Formula  Space group  Case  Theory  Result
CsKFe2O4  I-4  transition: Curie  r²SCAN fit to orders, Monte Carlo  T_C (energy-mapping method) 1158 K
CaFeO2Cl  Cmcm  -  r²SCAN+U  mass density 3.29 g/cm^3